Computed values

A C atom (bonded to 2 H, N and C; one of 2 alike) of intact adsorbed trimethyl(pyrrolidino)silane on hydroxylated ($\bar{1}$11) face of monoclinic-phase HfO$_{2}$ bearing 2.3 terminal and 2.3 bridging OH groups per square nanometer (surface coverage 0.76 nm⁻²) was studied in HSE06 ΔSCF on r2SCAN+rVV10 geometries (remark: its lab check passed, but had no case like this), where its C 1s binding energy (referenced to the vacuum level of the adsorbate-free surface, calibrated to one measured line) equals 290.72 eV.
Within RPBE ΔSCF on r2SCAN+rVV10 geometries, a Cl atom (bonded to Zr, and to Ir of the surface; one of 3 alike) of intact adsorbed ZrCl4 on pristine Ir(111) (surface coverage 0.98 nm⁻²) (remark: its lab check passed, but had no case like this) is found to have a Cl 2p3/2 BE (vs. E$_{F}$, one-point calibration to experiment) of 198.32 eV.
the elementary step AlF$_{2}$* → AlF* + F* at the Al/Ni-terminated (110) surface of NiAl was studied in rev-vdW-DF2 (remark: this method missed its lab check), where its energy barrier for the surface reaction from the adsorbed initial state equals 0.82 eV.
Within r2SCAN with HSE06 band edges, Fe on Y's site in YAl3N4 [Cm] (an ordered alloy) (remark: less sure for a partly filled d or f shell; the host's gap may be too narrow; this method missed its lab check) is found to have a double donor level (2+/+) above E$_{v}$ of 0.48 eV, a double donor level (2+/+) below E$_{c}$ of 3.23 eV, a donor level (+/0) above E$_{v}$ of 1.12 eV, a donor level (+/0) below E$_{c}$ of 2.59 eV, an acceptor level (0/-) above E$_{v}$ of 3.23 eV and an acceptor level (0/-) below E$_{c}$ of 0.48 eV.